{"formula": "ZnRhMg(001) surface", "sg": "I4/mmm, No. 139", "case": "film thickness 20.4 Å", "xc": "DFT (LDA)", "remark": "doubtful", "density of states within about 0.2 eV of the Fermi energy [states/eV per atom]": 0.428}
{"formula": "NbW2TiO8(010) surface", "sg": "Imm2, No. 44", "case": "film thickness 3.4 Å", "xc": "DFT-r2SCAN", "remark": "doubtful", "density of states within about 0.2 eV of the Fermi energy [states/eV per atom]": 0.395}
{"formula": "HgGeSb2(110) surface", "sg": "I-42d, No. 122", "case": "film thickness 9.0 Å", "xc": "DFT (LDA)", "density of states within about 0.2 eV of the Fermi energy [states/eV per atom]": 0.089}
{"formula": "Ta3Hf2", "sg": "C2/m, No. 12", "xc": "DFT-PBEsol", "density of states within about 0.2 eV of the Fermi energy [states/eV per atom]": 1.269, "G_H [GPa]": 41.58, "E_Hill [GPa]": 114.6, "Poisson's ratio (Voigt–Reuss–Hill average)": 0.378, "speed of sound (longitudinal, polycrystalline) [km s⁻¹]": 3.675, "aggregate shear-wave velocity V_S [km s⁻¹]": 1.627}
{"formula": "Sn2Co(101) surface", "sg": "I4/mcm, No. 140", "case": "film thickness 10.2 Å", "xc": "vdW-DF-C09", "density of states within about 0.2 eV of the Fermi energy [states/eV per atom]": 0.758}
{"formula": "Fe2ZnAl", "sg": "I-4m2", "case": "(100) surface, 3.6 Å film", "xc": "DFT-r2SCAN", "density of states within about 0.2 eV of the Fermi energy [states/eV per atom]": 0.603, "maximum spin magnetic moment on a single atom [μ_B]": 2.705}
{"formula": "Ga2AuPt2", "sg": "P4/mbm, No. 127", "xc": "DFT-HSE06", "density of states within about 0.2 eV of the Fermi energy [states/eV per atom]": 0.168}
{"formula": "Ba3LaAg4", "sg": "P4/mmm", "case": "(110) surface, 13.9 Å film", "xc": "HISS", "density of states within about 0.2 eV of the Fermi energy [states/eV per atom]": 0.823}